Simulation summary

Task: estimate the RPBE on rescaled r2SCAN geometries result for an unsupported (110) film with a thickness of 0.67 nm, made of Rh (#225) (at 300 K, for charge transport in the [11̄0] direction in a slab of 5 atomic planes) (remark: not checked against measurements; functionals differ widely on its moments).
Answer: ballistic conductance per width 15.0 G₀/nm, ballistic conductance per cross-sectional area 1.70 ×10¹⁵ S/m², ratio to the bulk's ballistic conductance per area 0.753, ratio to the bulk's conductivity (at the same constant relaxation time) 0.571 and share of the ballistic conductance in the majority spin channel 50 %

Q: What does ωB97M-V/SMD//B3LYP-D4 give for Ge–O bond cleavage in Ge(OH)₃-OGe(OH)₃ (a cluster model of GeO₂) by HF₂⁻ in aqueous solution (3 extra explicit H2O, [etchant] = 1 M, associative pathway) (remark: this method missed its lab check)?
A: The gas-phase electronic part of the Gibbs energy barrier at 25 °C is 3.6 kJ/mol, the continuum solvation part of the Gibbs energy barrier at 25 °C is 7.9 kJ/mol, the zero-point part of the Gibbs energy barrier at 25 °C is 4.7 kJ/mol, the thermal enthalpy part of the Gibbs energy barrier at 25 °C is -3.5 kJ/mol and the entropic (-TΔS) part of the Gibbs energy barrier at 25 °C is 9.0 kJ/mol.

Task: estimate the PBEsol + non-self-consistent spin-orbit coupling on rescaled r2SCAN geometries result for an unsupported (110) film with a thickness of 4.01 nm, made of Mo (#229) (at 300 K, for charge transport in the [001] direction in a slab of 18 atomic planes) (remark: not checked against measurements).
Answer: ballistic conductance per width (Fermi level shifted by -0.2 eV) 63.1 G₀/nm, ballistic conductance per width (Fermi level shifted by -0.1 eV) 63.4 G₀/nm, ballistic conductance per width (Fermi level shifted by +0.1 eV) 69.3 G₀/nm and ballistic conductance per width (Fermi level shifted by +0.2 eV) 75.2 G₀/nm

Task: estimate the ωB97M-V/SMD//B3LYP-D4 with no outer waters result for the aqueous conversion of C10H17N2O8⁺ (singlet, protonated at amine N ×2 and carboxyl O ×3) to C10H17N2O8⁺ (singlet, protonated at amine N and carboxyl O ×4) (ligand, in any protonation state: ethylenediaminetetraacetate) (remark: not checked against measurements).
Answer: standard Gibbs energy change at 25 °C -3.6 kJ/mol

Task: estimate the r²SCAN result for an In atom (bonded to 5 O; 3.12 Å from the defect) at interstitial H (charge -1; as a hydroxyl; nearest metals Zn at 2.4 Å, Ga at 2.4 Å, Zn at 2.5 Å, In at 2.7 Å and In at 2.8 Å) in amorphous-phase InGaZnO₄ (remark: not checked against measurements; a learned potential made the glass; metals trap two of the electrons, and in HSE06 such forms are almost never as stable as charge +1; without the cell's charged background, about 0.2 eV higher per unit of positive charge; with the core hole its sign may differ).
Answer: initial-state In 1s binding-energy shift (relative to its element's mean in the defect-free film) -0.26 eV and initial-state In 1s binding-energy shift (relative to the same atom without the defect) -0.18 eV

Q: What does rev-vdW-DF2//r2SCAN+rVV10 give for the reaction N-H* + Ta(NMe2)5 → N-Ta(NMe2)4* + HNMe2 (Ta(NMe2)5 = pentakis(dimethylamido)tantalum) on amorphous Si₃N₄ with surface densities of 4.3 NH₂ and 4.3 NH per nm² (in-plane cell area 1.16 nm²) (remark: not checked against measurements; its edge-sharing tetrahedra may be unusually reactive; one patch of a glass that a learned potential made; the slab has a lower form)?
A: The reaction energy (from the separated reactants to the adsorbed products) is -0.93 eV, the reaction energy (from the separated reactants to the separated products) is -0.40 eV, the reaction energy (from the separated reactants to the separated products, with the surface annealed) is -0.58 eV and the desorption energy of the gaseous product is 0.53 eV.

Q: What does harmonic transition-state theory on RPBE//rev-vdW-DF2 give for SiHBr₃* → SiBr₃* + H* on the Si-terminated Mo₃Si(110) surface (remark: the barrier may be too low, as DFT didn't follow the whole path; it probably has a faster way to split)?
A: The log10 of the backward rate constant in s⁻¹ (300 °C, per site at unit coverages) is 1.3 and the log10 of the reaction probability per collision from the gas (300 °C) is -10.9.

Q: What does ωB97M-V without VV10//ωB97X-D3(BJ) give for gaseous Nb(SiH3)F4 (name: tetrafluoro(silyl)niobium) (remark: not checked against measurements)?
A: The mean static electronic polarizability is 11.2 Å³.

Task: estimate the r²SCAN result for SiO₂ (#152) (α-quartz type, relaxed shear deformation along [21̄1̄0] on (011̄1)) (remark: the indices depend on the axes' setting, which may be turned 180° about c from the usual one).
Answer: shear modulus (at small strain) 27.8 GPa

Task: estimate the a collision-limit estimate on CCSD(T)//PBE0-D3(BJ) result for the gas-phase reaction NBr3 → NBr2 + Br (remark: not checked against measurements).
Answer: log10 of an upper bound on the high-pressure rate constant in s⁻¹ (200 °C) 4.0, log10 of an upper bound on the high-pressure rate constant in s⁻¹ (300 °C) 6.3 and log10 of an upper bound on the high-pressure rate constant in s⁻¹ (400 °C) 7.8

Task: estimate the r2SCAN on r2SCAN+rVV10 geometries result for an N atom (in N2; bonded to N) of reacted N2O (split into N2 (on Ru) and O (on Al and Ru)) on clean RuAl(110) (at a coverage of 1.00/nm²) (remark: other products may be lower).
Answer: Bader charge of N (ground state) 0.31 e, Bader charge of N (with the core hole, counting its charge) -0.65 e and adsorbate's gain of Bader electrons with the core hole (which overstates the charge transfer) 0.99

Task: estimate the PBEsol result for an anatase cell of 8 TiO₂ units with zinc replacing 1 of the titanium atoms and 2 H in the interstices (lowest in energy of the arrangements tried, cell shape and volume relaxed, space group P1, parent anatase cell axes with a ≤ b) (remark: not checked against measurements).
Answer: lattice constant a 3.755 Å, lattice constant b 3.756 Å, lattice constant c 9.721 Å, volume per formula unit 34.28 Å³ and largest deviation of a cell angle from 90° 0.4 degrees

Task: estimate the HSE06 on r2SCAN+rVV10 geometries result for wurtzite-structure AlN alloyed with In at 25% cation-site occupancy, In atoms filling entire columns along c (Al₃₆In₁₂N₄₈ supercell, cell shape and volume relaxed to zero stress) (remark: this method missed its lab check).
Answer: theoretical band gap (counting any defect levels) 3.59 eV

Q: What does RPBE on rescaled rev-vdW-DF2 geometries give for Hf substituting for one Ni atom at a depth of 0.5 Å in Ni/Si-terminated NiSi(111) (cell edges b₀ < a₀ < c₀) (remark: the same calculation in rev-vdW-DF2 missed its lab check on pure metals; metastable, as a structure with a displaced host atom lies lower; reference state: metastable, as a structure with a displaced host atom lies lower)?
A: The segregation energy (from the like site 4.0 Å deep, negative if this site is favored) is -1.57 eV.

Task: estimate the CCSD(T)//ωB97X-D3(BJ) result for the gas-phase dissociative electron attachment e⁻ + MoHCl3 → MoCl3⁻ + H (remark: not checked against measurements).
Answer: thermochemical threshold energy at 0 K -0.08 eV

Task: estimate the HSE06 (partly with r2SCAN force constants) + T-matrix and Boltzmann transport result for a niobium-on-silicon substitution in 3C-SiC (#216) (charge state +1, free-carrier scattering neglected, defect concentration 1 × 10²⁰ cm⁻³) (remark: the same calculation in r2SCAN missed its lab check on dopants that give free carriers; the defect's scattering is probably a little low; may not be converged in the phonon mesh; from a small supercell, whose images affect the defect strongly).
Answer: lattice thermal conductivity at 300 K (free paths limited by boundaries to 20 nm) 30.5 W/(m K), lattice thermal conductivity at 300 K (free paths limited by boundaries to 100 nm) 65.5 W/(m K) and lattice thermal conductivity at 300 K (free paths limited by boundaries to 1000 nm) 105 W/(m K)